Calculations on the reaction Zr-O + H2 → Zr-H + H-O of one molecule with one Zr-O bond in Zr2Al2O7 in the amorphous state (at one 2.16 Å bond picked as typical, with the attacked Zr bonded to 6 O, and the leaving O to 1 Al and 2 Zr at angles of 117° and 125° to the bond) with transition-state theory on r²SCAN+rVV10 (remark: not checked against measurements; a learned potential made the glass; other bonds change too; the attacked bond doesn't fully break; no tunnelling or back reaction) yield a log₁₀(k_0/s⁻¹) at 25 °C, with the zero-point term absorbed into the prefactor k_0 of 12.8, a log₁₀(k_0/s⁻¹) at 400 °C, with the zero-point term absorbed into the prefactor k_0 of 12.6 and a log₁₀(k_0/s⁻¹) at 900 °C, with the zero-point term absorbed into the prefactor k_0 of 12.4.
Calculations on the reaction Si-CH3 + CH3OH → Si-OCH3 + CH4 of one molecule with one Si-CH3 bond in amorphous SiC:H with a hydrogen content of 42 at.% (simulation cell Si40C44H60) (at one 1.87 Å bond picked for a low transition state, with the attacked Si bonded to 1 H and 3 C, and the leaving C to 3 H and 1 Si at angles of 107°, 112° and 114° to the bond) with transition-state theory on r²SCAN+rVV10 (remark: not checked against measurements; the glass is a bond-switching model; no tunnelling or back reaction) yield a log₁₀(k_0/s⁻¹) at 900 °C, with the zero-point term absorbed into the prefactor k_0 of 13.1.
Calculations on the reaction Si-CH3 + HBr → Si-Br + CH4 of one molecule with one Si-CH3 bond in Si22C22O33H66 model of organosilicate glass (SiCOH) with a methyl-to-silicon ratio of 1 (at one 1.85 Å bond picked for a low transition state, with the attacked Si bonded to 2 O and 2 C, and the leaving C to 3 H and 1 Si at angles of 111°, 111° and 113° to the bond) with transition-state theory on r²SCAN+rVV10 (remark: not checked against measurements; the glass is a bond-switching model; no tunnelling or back reaction) yield a log₁₀(k_0/s⁻¹) at 25 °C, with the zero-point term absorbed into the prefactor k_0 of 11.5, a log10 of the reaction rate constant k in s⁻¹ at 400 °C, starting from the molecular precursor state beside the bond of 2.1, a lg r at 400 °C (reaction frequency r per bond in s⁻¹, gas uptake equilibrated at 1 bar) of -2.6, a log₁₀(k_0/s⁻¹) at 400 °C, with the zero-point term absorbed into the prefactor k_0 of 11.9, a log10 of the reaction rate constant k in s⁻¹ at 900 °C, starting from the molecular precursor state beside the bond of 6.3 and a lg r at 900 °C (reaction frequency r per bond in s⁻¹, gas uptake equilibrated at 1 bar) of 0.9.
With transition-state theory on r²SCAN+rVV10, we obtain for the reaction Si-O + H2 → Si-H + H-O of one molecule with one Si-O bond in Zn2SiO4 in the amorphous state (at one 1.62 Å bond picked for a low transition state, with the attacked Si bonded to 4 O, and the leaving O to 1 Si and 2 Zn at angles of 120° and 141° to the bond) (remark: not checked against measurements; a learned potential made the glass; other bonds change too; reducing the cations instead may be far more favourable; rough, as the saddle's unstable mode wasn't resolved; the attacked bond doesn't fully break; no tunnelling or back reaction) a log₁₀(k_0/s⁻¹) at 25 °C, with the zero-point term absorbed into the prefactor k_0 of 11.5, a log₁₀(k_0/s⁻¹) at 400 °C, with the zero-point term absorbed into the prefactor k_0 of 11.8 and a log₁₀(k_0/s⁻¹) at 900 °C, with the zero-point term absorbed into the prefactor k_0 of 11.8.
Calculations on the reaction La-O + H2 → La-H + H-O of one molecule with one La-O bond in LaAlO3 in the amorphous state (at one 2.68 Å bond picked as typical, with the attacked La bonded to 6 O, and the leaving O to 1 Al and 3 La at angles of 92°, 100° and 141° to the bond) with transition-state theory on r²SCAN+rVV10 (remark: not checked against measurements; a learned potential made the glass; other bonds change too; the attacked bond doesn't fully break; no tunnelling or back reaction) yield a log₁₀(k_0/s⁻¹) at 25 °C, with the zero-point term absorbed into the prefactor k_0 of 12.9, a log₁₀(k_0/s⁻¹) at 400 °C, with the zero-point term absorbed into the prefactor k_0 of 12.8 and a log₁₀(k_0/s⁻¹) at 900 °C, with the zero-point term absorbed into the prefactor k_0 of 12.7.
With transition-state theory on r²SCAN+rVV10, we obtain for the reaction Si-O + H2 → Si-H + H-O of one molecule with one Si-O bond in Al2SiO5 in the amorphous state (at one 1.64 Å bond picked as typical, with the attacked Si bonded to 4 O, and the leaving O to 1 Si and 2 Al at angles of 128° and 132° to the bond) (remark: not checked against measurements; a learned potential made the glass; other bonds change too; no tunnelling or back reaction) a log₁₀(k_0/s⁻¹) at 25 °C, with the zero-point term absorbed into the prefactor k_0 of 11.8, a log₁₀(k_0/s⁻¹) at 400 °C, with the zero-point term absorbed into the prefactor k_0 of 11.9 and a log₁₀(k_0/s⁻¹) at 900 °C, with the zero-point term absorbed into the prefactor k_0 of 11.8.
Calculations on the reaction Si-O + HF → Si-F + H-O of one molecule with one Si-O bond in La2Si2O7 in the amorphous state (at one 1.64 Å bond picked for a low product, with the attacked Si bonded to 4 O, and the leaving O to 1 Si and 2 La at angles of 96° and 108° to the bond) with transition-state theory on r²SCAN+rVV10 (remark: not checked against measurements; a learned potential made the glass; other bonds change too; the highest of 2 saddles; includes the molecule's move from another atom, where it may react more easily; rough, as the saddle's unstable mode wasn't resolved; a higher saddle may lie on the way; no tunnelling or back reaction) yield a log₁₀(k_0/s⁻¹) at 25 °C, with the zero-point term absorbed into the prefactor k_0 of 11.2, a log₁₀(k_0/s⁻¹) at 400 °C, with the zero-point term absorbed into the prefactor k_0 of 11.8 and a log₁₀(k_0/s⁻¹) at 900 °C, with the zero-point term absorbed into the prefactor k_0 of 12.0.
Calculations on the reaction B-N + HBr → B-Br + H-N of one molecule with one B-N bond in amorphous SiBCN with 8% H (modelled as Si28B24N54C8H10) (at one 1.47 Å bond picked for a low product, with the attacked B bonded to 3 N, and the leaving N to 3 B at angles of 96° and 118° to the bond) with transition-state theory on r²SCAN+rVV10 (remark: not checked against measurements; the glass is a bond-switching model; the attacked bond doesn't fully break; no tunnelling or back reaction) yield a log₁₀(k_0/s⁻¹) at 25 °C, with the zero-point term absorbed into the prefactor k_0 of 13.8, a log₁₀(k_0/s⁻¹) at 400 °C, with the zero-point term absorbed into the prefactor k_0 of 13.0 and a log₁₀(k_0/s⁻¹) at 900 °C, with the zero-point term absorbed into the prefactor k_0 of 12.8.